Computed values

bixbyite In₂O₃, As incorporated on the O sublattice | HSE06 (remark: a further charge may be stable; not checked against measurements) | highest stable charge: 5 e | lowest stable charge: 0.00 e
zinc-blende GaP in F4̄3m, No. 216, Zn interstitial | DD-RSH-CAM (remark: a lower state may be missing; a further charge may be stable; this method missed its lab check) | highest stable charge: 2 e
cubic SrTiO₃, C incorporated on the O sublattice | DD-RSH-CAM (remark: a further charge may be stable) | highest stable charge: 4 e | lowest stable charge: -2 e
o-HfO₂ in Pca2₁, No. 29, C interstitial | r2SCAN with HSE06 band edges (remark: a lower state may be missing) | highest stable charge: 4 e | lowest stable charge: -2 e
alpha-MoTe₂, P interstitial | r2SCAN+rVV10 with HSE06 band edges (remark: a lower state may be missing; a charge may not be stable; a further charge may be stable) | highest stable charge: 1 e | lowest stable charge: -1 e
ordered In₀.₇₅Al₀.₂₅As in P4̄3m, No. 215, Cu interstitial, an ordered alloy | r2SCAN+rVV10 with HSE06 band edges (remark: a lower state may be missing) | highest stable charge: 1 e | lowest stable charge: 0.00 e
zinc-blende GaAs in F-43m, Fe on Ga's site | r2SCAN with HSE06 band edges (remark: this method missed its lab check) | highest stable charge: 0.00 e | lowest stable charge: -1 e
GaSb-I, Cu incorporated on the Ga sublattice | HSE06 (remark: a further charge may be stable; this method missed its lab check) | highest stable charge: 0.00 e | lowest stable charge: -2 e